rev-vdW-DF2 run on Sn replacing one P atom in isolated phosphorene (remark: depends on the cell's size; not checked against measurements) finished: formation energy when neutral (from α-Sn and black P) = 0.82 eV, formation energy when neutral (with P from the monolayer itself and the rest from the elements) = 0.92 eV
HSE06 run on In-doped puckered SnSe monolayer, In on the Sn sublattice, free-standing (remark: not checked against measurements) finished: E_f^0 referenced to solid indium and α-tin = 0.35 eV
rev-vdW-DF2 run on F_Se in free-standing monolayer 2H-MoSe2 (remark: a lower bound, as the guest's own compounds aren't counted; not checked against measurements) finished: energy of formation when neutral, molybdenum-rich, taking fluorine from F2 gas = -1.60 eV, energy of formation when neutral, selenium-rich, taking fluorine from F2 gas = -0.67 eV
HSE06 run on Te adatom defect in free-standing monolayer GaTe (remark: not checked against measurements) finished: formation energy in the neutral charge state (μ_Te from bulk Te) = 1.29 eV, formation energy at q = 0 under gallium-rich conditions = 2.22 eV, formation energy at q = 0 under tellurium-rich conditions = 1.29 eV
HSE06 run on same-plane nearest-neighbor sulfur vacancy pair in an isolated 2H-WS2 monolayer (remark: not checked against measurements) finished: formation energy in the 0 charge state from α-S = 6.11 eV, formation energy at q = 0 under tungsten-rich conditions = 3.37 eV, formation energy at q = 0 under sulfur-rich conditions = 6.11 eV
r²SCAN+rVV10 run on vacancy–substitutional complex V_S–Zr_Mo in a freestanding 2H-MoS2 sheet (remark: a lower bound, as the guest's own compounds aren't counted; not checked against measurements) finished: neutral-state formation energy at Mo-rich chemical potentials, with hexagonal close-packed zirconium as the Zr source = 0.82 eV, neutral-state formation energy at S-rich chemical potentials, with hexagonal close-packed zirconium as the Zr source = -0.56 eV
HSE06 run on Ga on Te's site in free-standing monolayer 2H-MoTe2 (remark: not checked against measurements) finished: E_form of the neutral defect relative to elemental solid Ga and solid Te = 2.07 eV
rev-vdW-DF2 run on Ga_W in free-standing monolayer 2H-WSe2 (remark: not checked against measurements) finished: formation energy when neutral (from solid Ga and bcc W) = 3.71 eV
rev-vdW-DF2 run on interstitial Zr inside the layer in free-standing monolayer 1T-ZrS2 (remark: depends on the cell's size; a carrier spreads over the cell; the same atoms are lower as another defect; not checked against measurements) finished: q = 0 formation energy w.r.t. hcp Zr = 0.64 eV, formation energy at q = 0 under zirconium-rich conditions = 0.64 eV, formation energy at q = 0 under sulfur-rich conditions = 5.34 eV
rev-vdW-DF2 run on Si on N's site in free-standing monolayer h-BN (remark: depends on the cell's size; not checked against measurements) finished: formation energy when neutral (from diamond-structure Si and N2 gas) = 7.51 eV
r²SCAN+rVV10 run on Zn on Sn's site in free-standing monolayer 1T-SnS2 (remark: not checked against measurements) finished: formation energy when neutral (from hcp Zn and α-Sn) = 1.68 eV
r²SCAN+rVV10 run on substitutional defect Br_S in an unsupported 1T-HfS2 sheet one monolayer thick (remark: depends on the cell's size; not checked against measurements) finished: E_f^0 referenced to solid bromine and α-sulfur = 0.49 eV
rev-vdW-DF2 run on substitutional defect Pd_Pt in an unsupported 1T-PtS2 sheet one monolayer thick (remark: a lower bound, as the guest's own compounds aren't counted; not checked against measurements) finished: neutral dopant formation energy in Pt-rich conditions with fcc Pd as the dopant reference = 0.52 eV, neutral dopant formation energy in S-rich conditions with fcc Pd as the dopant reference = -0.47 eV
r²SCAN+rVV10 run on hydrogen atom replacing sulfur in a free-standing GaS monolayer (remark: a lower bound, as the guest's own compounds aren't counted; not checked against measurements) finished: energy of formation when neutral, gallium-rich, taking hydrogen from H2 gas = 1.93 eV, energy of formation when neutral, sulfur-rich, taking hydrogen from H2 gas = 3.40 eV
r²SCAN+rVV10 run on an adatom of Na on free-standing monolayer InSe (remark: depends on the cell's size; not checked against measurements) finished: formation energy of the neutral defect relative to bulk bcc Na = -0.39 eV
r²SCAN+rVV10 run on substitutional Ir on the Pd site in a freestanding pentagonal PdS2 monolayer (remark: not checked against measurements) finished: formation energy when neutral (from fcc Ir and fcc Pd) = 1.07 eV